First-principles data

| Formula | Symmetry | Method | Colour CIELAB (L*) | Colour CIELAB (a*) | Colour CIELAB (b*) | Colour CIELAB (C*) |
|---|---|---|---|---|---|---|
| Zr₃Pt₃In₂Al | Amm2 | DFT-r2SCAN | 80 | -1 | 6 | 6 |
| ZrOsAs | P-62m | DFT-r2SCAN | 77 | 0.00 | -1 | 1 |